DFT results

SiOCH, modeled as methylated amorphous SiO$_{2}$ with 2.8 Si-CH$_{3}$ and 1.4 OH per nm², reaction [CO2]H* + RuO4 → [CO2]ORuO2(OH)* at a full inhibitor layer of HCOOH (bound by HCOOH + OH* → CHO2* + H2O; 1.4 per nm²), 1.45 nm² cell, gas at 10 Pa by transition-state theory on r2SCAN+rVV10 (remark: not checked against measurements; one patch of a glass that a learned potential made; the slab may have a lower form; with estimated vibrations) => Arrhenius parameter E$_{a}$ for the rate constant from the adsorbed state at 250 °C 0.78 eV, log10 of the prefactor of the reaction from the adsorbed state in s⁻¹ at 250 °C 11.9, log10 k$_{fwd}$ (k$_{fwd}$ in s⁻¹, adsorbed reactant) at 250 °C 4.3, log10 of the reverse rate constant in s⁻¹ at 250 °C -7.6, log10 of the reaction probability at 250 °C -6.8
amorphous In-Ga-Zn-O (In:Ga:Zn = 2:1:3), Zn atom (bonded to 4 O; 3.95 Å from the defect) at interstitial H (charge -1; as H on metal; nearest metals In at 1.7 Å, Ga at 2.6 Å, Zn at 2.7 Å, Ga at 2.8 Å and Zn at 3.1 Å) by DFT (r2SCAN) (remark: not checked against measurements; a learned potential made the glass; usually not the lowest form at this charge; includes a lasting rearrangement of the glass; without the cell's charged background, about 0.2 eV higher per unit of positive charge; with the core hole its sign may differ) => initial-state Zn 1s binding energy relative to the average for zinc in the defect-free film -0.14 eV, initial-state chemical shift of the Zn 1s XPS binding energy from the same atom's defect-free value -0.15 eV
the aqueous cleavage of the Si-O bond of Si(OH)3-OSi(OH)3 (a cluster model of SiO2) by water (helped by H2PO4⁻), 3 further explicit waters, etchant at 1 mol/L, an alternative to the lowest path found, associative path by r2SCAN-D4/SMD//B3LYP-D4 (remark: this method missed its lab check) => effective activation Gibbs energy at 25 °C (maximum rise above the lowest preceding minimum, reactants included) 67.2 kJ/mol
low-density a-InGaZnO$_{4}$ (ρ = 5.24 g/cm³), O atom (bonded to 1 In, 1 Ga and 2 Zn; 2.77 Å from the defect) at an O vacancy holding two H (charge 0; as two H on metals; the missing O was bonded to 2 In and 1 Ga; nearest metals Ga at 1.8 Å, In at 2.3 Å, In at 2.4 Å, Ga at 3.2 Å and Ga at 3.4 Å) by HSE06 on r2SCAN geometries (remark: such values missed their lab check; a learned potential made the glass) => ¹⁷O NMR quadrupolar coupling parameter C_Q 4.93 MHz